Calculated properties

N in an interstitial position in c-indium oxide (q = 0, S = 1/2, approximately C1 symmetry) was studied in PBEsol on HSE06 geometries, where its spin population summed over all In atoms equals 0.04 electrons, its spin population summed over all N atoms equals 0.49 electrons and its spin population summed over all O atoms equals 0.46 electrons.